Calculated properties

At the SevenNet-l3i5 (machine-learned potential) level, AlB<sub>3</sub>P<sub>2</sub>As<sub>2</sub> in P3m1 (remark: doubtful: it relaxed to a cell whose proportions differ from the given one's by over 8%) shows a heat of formation of -0.2 eV atom⁻¹. According to PBEsol, Ga<sub>2</sub>InSb<sub>2</sub>As in Imm2 (remark: without LO-TO splitting) has a maximum zone-center phonon frequency (no LO-TO splitting) of 248 1/cm.